{"formula": "In3Ga3P2Sb4", "sg": "C222", "xc": "DFT (PBEsol)", "cell volume per atom [Å3/atom]": 28}